{"compound": "a-SiO2 slab with 4.1 surface OH per nm²", "system": "reaction O-H* + MoO2Cl2 → O-MoO2Cl* + HCl at a full inhibitor layer of trimethoxy(propyl)silane (bound by Si(nPr)(OMe)3 + H* → SiC5H13O2* + CH4O; 2.8 per nm²), less one molecule per cell,, 1.45 nm² supercell", "method": "optB88-vdW//r2SCAN+rVV10", "remark": "not checked against measurements; one patch of a glass that a learned potential made; the slab has a lower form", "apparent barrier (transition state vs. separated reactants) [eV]": -0.07, "activation barrier from the adsorbed state [eV]": 0.87, "ΔE_rxn (separated reactants → adsorbed products) [eV]": -0.77, "E(separated products) − E(separated reactants) [eV]": -0.33}